Computed values

When the B_Si-Li_i complex in α-quartz silicon dioxide (P3_221) (charge 0, C1 but nearly C2 symmetry, local vibrational mode: the 3rd highest of 4, in a phonon gap) is calculated with DFT (r2SCAN) (remark: its lab check passed, but had no case like this), the harmonic vibrational frequency is 938 1/cm and the harmonic wavenumber ν̃ after ¹¹B → ¹⁰B isotope substitution of the defect boron atom is 959 1/cm.